First-principles data

* cadmium diarsenide [P43212, No. 96]: r²SCAN calculated bandgap 1.10 eV [experiment: CdAs2 (tetragonal, I4122): band gap 1.0 eV]